DFT results

LiAgTe (space group P4/nmm) | r²SCAN+rVV10 | crystallographic density Dx: 5.77 g/cm^3 | formation energy with respect to competing phases: 37 meV per atom | E_coh: 3.02 eV atom⁻¹
CsLaF4 (space group P4/mmm) | r2SCAN | ion-clamped dielectric constant: 2.35 | min. optical phonon freq.: 68 cm^-1 | maximum vibrational wavenumber: 383 cm^-1